First-principles data

DFT (PBE) run on YAlO3(11-20) in P3m1, No. 156, thickness t = 6.6 Å (remark: doubtful: it includes the strain energy of another functional's geometry) finished: surface energy = 0.01 J/m2
r2SCAN meta-GGA run on rutile-type ruthenium dioxide(100), thickness t = 11.2 Å (remark: doubtful: it includes the strain energy of another functional's geometry) finished: surface energy = 1.72 J/m2
DFT (PBE) run on Hg2CdS3(11-20) in P3m1, No. 156, thickness t = 6.3 Å finished: surface energy = 0.25 J/m2
DFT (PBE) run on palladium diselenide(010) in Pa-3, No. 205, thickness t = 9.4 Å (remark: doubtful: it includes the strain energy of another functional's geometry) finished: surface energy = 0.03 J/m2
rigid-ion Morse (force field) run on zirconia(100) in C2/m, No. 12, thickness t = 12.6 Å finished: surface energy = 1.48 J/m2; vs lab value: ZrO2 (monoclinic, P21/c): mean surface energy 1.9 J/m² (surface enthalpy, derived from calorimetric data)
r2SCAN meta-GGA run on chromium disilicide(0001) in P6_422, No. 181, thickness t = 8.4 Å finished: surface energy = 2.01 J/m2
DFT (PBE) run on yttrium tantalate(100) in P2_1, No. 4, thickness t = 5.1 Å (remark: doubtful: it includes the strain energy of another functional's geometry) finished: surface energy = 1.00 J/m2
DFT (PBE) run on ordered Mg0.5Zn0.5O(11-20) in R3m, No. 160, thickness t = 9.7 Å (remark: doubtful: it includes the strain energy of another functional's geometry) finished: surface energy = 1.13 J/m2
SevenNet-l3i5 (machine-learned potential) run on fluorite-type cobalt disilicide(111), thickness t = 9.3 Å finished: surface energy = 1.35 J/m2
MACE-MPA-0 (machine-learned potential) run on Si3C2Ge in I-4m2, (100) surface, 6.5 Å film finished: surface energy = 1.50 J/m2
MEAM (force field) run on MgLi5(10-10) in P-62m, No. 189, thickness t = 13.7 Å (remark: doubtful) finished: surface energy = 0.38 J/m2
DFT-LDA run on CoCu in R-3m, (11-20) surface, 8.6 Å film (remark: doubtful: it includes the strain energy of another functional's geometry) finished: surface energy = 2.54 J/m2
DFT (PBEsol) run on HfTiGe2Si2 in C2, (100) surface, 6.5 Å film finished: surface energy = 1.80 J/m2
DFT (PBE) run on CaNiZnP2 in I-4m2, (100) surface, 3.9 Å film (remark: doubtful: it includes the strain energy of another functional's geometry) finished: surface energy = 0.66 J/m2
DFT (PBE) run on fcc nickel(111), thickness t = 8.0 Å (remark: doubtful: it includes the strain energy of another functional's geometry) finished: surface energy = 1.92 J/m2; vs lab value: Ni (Fm-3m): mean surface energy 1.94 J/m² (at melting point, in vacuum, zero creep)
SevenNet-0 (machine-learned potential) run on CdV2O6 in C2/m, (010) surface, 5.4 Å film finished: surface energy = 0.33 J/m2